{"formula": "Mn₂IrRu₂PtAl₂", "sg": "No. 115", "xc": "HSE06", "formation energy [eV per atom]": -0.71}
{"formula": "Mg2SbAs3", "sg": "Cmc21", "xc": "PBEsol", "formation energy [eV per atom]": -0.18}
{"formula": "Ta₂Nb₅", "sg": "No. 139", "xc": "PET-MAD-S 1.6 (machine-learned potential)", "formation energy [eV per atom]": 0.00}
{"formula": "Ba₃Hf₂Se₇", "sg": "No. 139", "xc": "HSE06", "formation energy [eV per atom]": -1.91}